Simulation summary

transition-state theory on r2SCAN+rVV10 gives H2 adsorbed on TiN(111) covered by a full O layer sitting where the next N layer would be, one-third H-terminated, with the O-MoOCl₃* formed by O-H* + MoOCl₄ → O-MoOCl₃* + HCl (0.93 nm² surface unit cell, gas-phase pressure of 10 Pa) (remark: not checked against measurements; the precursor's own reaction is doubtful) a lg θeq for molecular adsorption at 250 °C, with no reactions considered of -7.6.